Computed values

Q: What does r2SCAN give for the scandium aluminum indium nitride Sc₂Al₃InN₆ in No. 12 (remark: doubtful: the cell and its end members may not have kept one structure)?
A: The formation energy referenced to the C2/m phases of Sc₅InN₆ and Al₅InN₆ is 159.5 meV atom⁻¹.